First-principles data

hexagonal Zn$_3$Au (P-6m2, #187); LAK (remark: doubtful: it includes the strain energy of another functional's geometry); energy of formation: -0.01 eV/atom; vs experimental value: Zn3Au (Pm-3n): formation enthalpy = -93.8 kJ/mol (298 K)